When AuAgCl₆ (space group No. 148) (-1.5% (0001) biaxial strain) is calculated with DFT (LDA), the ΔE vs. the undeformed cell is 1.655 meV per atom and the average in-plane stress (tensile positive) is -0.886 GPa.
We ran r2SCAN+D3(BJ) on Au₂N₂C₂SO (space group No. 6) (+1% (001) biaxial strain) and found that its ΔE vs. the undeformed cell is 0.194 meV per atom and its average in-plane stress (tensile positive) is 0.170 GPa.
We ran PET-OMat-S (machine-learned potential) on Ba₂CdB₂O₆ (space group No. 12) (uniaxial strain ε = +1% along [010]) and found that its ΔE vs. the undeformed cell is 0.666 meV per atom and its longitudinal stress in uniaxial tension (+) or compression (−) is 1.462 GPa.
When SiP (space group R-3m) (-2% biaxial strain in the (0001) plane) is calculated with BLYP+D3, the ΔE vs. the undeformed cell is 10.26 meV per atom and the average in-plane stress (tensile positive) is -3.850 GPa.
We ran DFT (r2SCAN) on CdZnHg₂STe₃ (space group No. 38) (-2.4% (001) biaxial strain) and found that its ΔE vs. the undeformed cell is 5.471 meV per atom and its average in-plane stress (tensile positive) is -1.198 GPa.
We ran DFT (r2SCAN) on PbSnSSe (space group No. 10) (-0.8% (010) biaxial strain) and found that its ΔE vs. the undeformed cell is 1.108 meV per atom and its average in-plane stress (tensile positive) is -0.832 GPa.
We ran SevenNet-l3i5+D3(BJ) (machine-learned potential) on Ag₂O₃ (space group No. 43) (+3% uniaxial deformation along [001], cell otherwise fixed) and found that its ΔE vs. the undeformed cell is 2.800 meV per atom and its longitudinal stress in uniaxial tension (+) or compression (−) is 2.233 GPa.
We ran PET-OMAD-S+D3(BJ) (machine-learned potential) on Hf₂TiS₅Se (space group No. 8) (+4.5% uniaxial deformation along [100], cell otherwise fixed) and found that its ΔE vs. the undeformed cell is 6.544 meV per atom and its longitudinal stress in uniaxial tension (+) or compression (−) is 2.106 GPa.
When TiGeO₄ (space group No. 119) (+1% (001) biaxial strain) is calculated with DFT (r2SCAN), the ΔE vs. the undeformed cell is 1.905 meV per atom and the average in-plane stress (tensile positive) is 3.058 GPa.
We ran PET-MAD-S 1.6 (machine-learned potential) on Ag2ZnSnS4 (space group Pc) (+1.5% biaxial strain in the (001) plane, other dimensions held) and found that its ΔE vs. the undeformed cell is 4.041 meV per atom and its average in-plane stress (tensile positive) is 1.791 GPa.
We ran rigid-ion Morse (force field) on Sr2SnO4 (space group Cmce) (-3% biaxial strain in the (100) plane, other dimensions held) (remark: doubtful) and found that its ΔE vs. the undeformed cell is 24.46 meV per atom and its average in-plane stress (tensile positive) is -9.425 GPa.
When InAl₃P₂Sb₂ (space group No. 160) (+1% (0001) biaxial strain) is calculated with PBEsol+D3(BJ)+SOC, the ΔE vs. the undeformed cell is 2.125 meV per atom and the average in-plane stress (tensile positive) is 1.337 GPa.
When Al₃GaP₂As₂ (space group No. 38) (uniaxial strain ε = -1.6% along [100]) is calculated with DFT-PBEsol, the ΔE vs. the undeformed cell is 2.074 meV per atom and the longitudinal stress in uniaxial tension (+) or compression (−) is -1.940 GPa.
When NiCu2 (space group I4/mmm) (-1.6% uniaxial strain along [110]) is calculated with MEAM (force field), the ΔE vs. the undeformed cell is 0.874 meV per atom and the longitudinal stress in uniaxial tension (+) or compression (−) is -1.495 GPa.
When Ga2GeTe (space group I-42d) (+3% biaxial strain in the (001) plane) is calculated with PET-OMat-S (machine-learned potential), the ΔE vs. the undeformed cell is 10.23 meV per atom and the average in-plane stress (tensile positive) is 1.914 GPa.
When ordered Sc₀.₂₅Al₀.₇₅N (space group No. 160) (+0.75% (0001) biaxial strain) is calculated with DFT (r2SCAN), the ΔE vs. the undeformed cell is 1.675 meV per atom and the average in-plane stress (tensile positive) is 3.103 GPa.
We ran MACE-MPA-0 (machine-learned potential) on α-V₂O₅ (space group No. 59) (+1% biaxial (001) strain at constant perpendicular cell length) (remark: doubtful: it relaxed to a cell whose proportions differ from the given one's by over 8%) and found that its ΔE vs. the undeformed cell is 2.132 meV per atom and its average in-plane stress (tensile positive) is 2.357 GPa.
We ran PET-OMat-S (machine-learned potential) on ordered Si₀.₅Ge₀.₅ (space group No. 164) (+1.5% biaxial (0001) strain at constant perpendicular cell length) and found that its ΔE vs. the undeformed cell is 5.652 meV per atom and its average in-plane stress (tensile positive) is 2.656 GPa.
We ran Stillinger-Weber (force field) on Cd2Zn3Se3Te2 (space group R3m) (+0.5% biaxial strain in the (11-20) plane) and found that its ΔE vs. the undeformed cell is 0.429 meV per atom and its average in-plane stress (tensile positive) is 0.512 GPa.
We ran LAK on cubic Mg₂Si (-1% (111) biaxial strain) and found that its ΔE vs. the undeformed cell is 2.037 meV per atom and its average in-plane stress (tensile positive) is -1.580 GPa.
When ZnMoN₂ (space group No. 194) (+1% (0001) biaxial strain) is calculated with DFT (r2SCAN), the ΔE vs. the undeformed cell is 3.978 meV per atom and the average in-plane stress (tensile positive) is 6.521 GPa.
When ordered Sr₀.₅Ca₀.₅Sb₂ (space group No. 2) (-1% (001) biaxial strain) is calculated with HISS, the ΔE vs. the undeformed cell is 1.741 meV per atom and the average in-plane stress (tensile positive) is -0.891 GPa.
We ran DFT-PBEsol on ZrTiPt₂Si₂ (space group No. 115) (-4.5% (001) biaxial strain) and found that its ΔE vs. the undeformed cell is 52.26 meV per atom and its average in-plane stress (tensile positive) is -10.58 GPa.
We ran SevenNet-0 (machine-learned potential) on CdBe₇S₅Se₃ (space group No. 156) (+1.5% (0001) biaxial strain) and found that its ΔE vs. the undeformed cell is 3.161 meV per atom and its average in-plane stress (tensile positive) is 1.969 GPa.